Calculated properties

Task: estimate the ωB97M-V/SMD//B3LYP-D4 result for the transition state for hydrolysis of the Mo-O bond of the MoO₂(OH)-OMoO₂OH cluster model of MoO₃ in water (no further explicit waters, etchant at 1 mol/L, hydrolysis; at this point: Mo-O breaks).
Answer: WBI(Mo–O_leaving) 0.03, charge of the central Mo in Knizia's intrinsic atomic orbital scheme 1.95 e and intrinsic atomic orbital (IAO) charge of the departing oxygen -0.78 e